DFT results

Q: What does r2SCAN+rVV10 give for a vacuum-separated HfO2 (100) slab containing 12 cation planes and constructed from the tetragonal structure (space group P42/nmc) (bare slab, Miller indices for a 3.6 × 3.6 × 5.2 Å cell) (remark: not checked against measurements; it may have no barrier to the lower form; only metastable)?
A: The mean bond length of O bound to 2 cations (at the face with the higher vacuum level) is 2.05 Å, the mean Bader charge of O bound to 2 cations (at the face with the higher vacuum level) is -1.27 e, the mean bond length of O bound to 3 cations (at the face with the higher vacuum level) is 2.15 Å and the mean Bader charge of O bound to 3 cations (at the face with the higher vacuum level) is -1.31 e.

Task: estimate the r2SCAN+rVV10 result for a freestanding Hf0.5Zr0.5O2 membrane with (100) faces and 7 cation layers, derived from the antipolar orthorhombic Pbca polymorph (indices in the a, b, c = 10.0, 5.2, 5.1 Å setting, Hf/Zr alternating plane by plane, adsorbate-free) (remark: not checked against measurements).
Answer: mean bond length of O bound to 2 cations (at the face with the lower vacuum level) 1.98 Å, mean Bader charge of O bound to 2 cations (at the face with the lower vacuum level) -1.23 e, mean bond length of O bound to 4 cations (at the face with the lower vacuum level) 2.22 Å and mean Bader charge of O bound to 4 cations (at the face with the lower vacuum level) -1.37 e

Q: What does r2SCAN+rVV10 give for a vacuum-separated ZrO2 (001) slab containing 2 cation planes and constructed from the tetragonal structure (space group P42/nmc) (bare slab, Miller indices for a 3.6 × 3.6 × 5.2 Å cell) (remark: not checked against measurements)?
A: The mean bond length of O bound to 2 cations (at the surface) is 2.01 Å and the mean Bader charge of O bound to 2 cations (at the surface) is -1.30 e.

Q: What does r2SCAN+rVV10 give for a freestanding anatase (I41/amd) TiO2 (100) slab with 8 cation layers (bare surfaces) (remark: not checked against measurements)?
A: The mean bond length of O bound to 2 cations (at the surface) is 1.83 Å, the mean Bader charge of O bound to 2 cations (at the surface) is -1.03 e, the mean bond length of O bound to 3 cations (at the surface) is 2.00 Å and the mean Bader charge of O bound to 3 cations (at the surface) is -1.25 e.